First-principles data

Q: What does r2SCAN+rVV10 give for the BaIr4Sb12(110) surface (Im-3, no. 204)?
A: The E_surf is 0.92 J m⁻².

Task: estimate the r2SCAN+rVV10 result for the BiS2(311) surface (C2/m, no. 12).
Answer: E_surf 0.49 J m⁻²

Task: estimate the r2SCAN result for the (001) surface of Sb2O(SO4)(TeO3) (P-1).
Answer: E_surf 0.27 J m⁻²

Task: estimate the r2SCAN result for the (013) surface of Ba2Pd3PtTl2In2 (Pm).
Answer: E_surf 0.73 J m⁻²

Q: What does r2SCAN give for the (10-11) surface of ReSiP (P3m1) (remark: may be polar)?
A: The E_surf is 1.85 J m⁻².

Q: What does r2SCAN give for the La8Sc8SbAsSe12S8Br2(10-2) surface (P1, no. 1)?
A: The E_surf is 0.65 J m⁻².

Task: estimate the r2SCAN+rVV10 result for the Rb2MoS4(010) surface (Pnma, no. 62).
Answer: E_surf 0.26 J m⁻²

Q: What does r2SCAN give for the Ta2NbW2Re4(107) surface (I4/mmm, no. 139)?
A: The E_surf is 3.36 J m⁻².

Task: estimate the r2SCAN result for the Mg2TiO4(10-1) surface (P2/c, no. 13).
Answer: E_surf 1.51 J m⁻²

Q: What does r2SCAN give for the (011) surface of LaGa6 (Cmcm)?
A: The E_surf is 0.76 J m⁻².

Q: What does r2SCAN+rVV10 give for the w-BAs(11-20) surface?
A: The E_surf is 1.54 J m⁻².

Q: What does r2SCAN give for the CaMgAlPN4(101) surface (I-4, no. 82) (remark: may be polar)?
A: The E_surf is 2.03 J m⁻².

Task: estimate the r2SCAN result for the (10-13) surface of LaO (P3m1).
Answer: E_surf 1.04 J m⁻²

Q: What does r2SCAN+U+rVV10 give for the (100) surface of Cu2SO4 (I41/a)?
A: The E_surf is 0.32 J m⁻².

Q: What does r2SCAN give for the Cu3S2(001) surface (P-421m, no. 113)?
A: The E_surf is 0.53 J m⁻².

Q: What does r2SCAN give for the Cs2PdI2Cl4(100) surface (I4/mmm, no. 139)?
A: The E_surf is 0.15 J m⁻².